DFT results

According to r2SCAN+rVV10, a single Au adatom on monolayer h-BN under 3% of biaxial tension has a distance to the nearest B atom (at the easiest hop's saddle) of 2.40 Å, a height above the clean surface's outermost atom (at the easiest hop's saddle) of 2.47 Å, a Bader charge (at the easiest hop's saddle) of -0.06 e and a magnitude of its Hirshfeld spin moment (at the easiest hop's saddle) of 0.79 μB.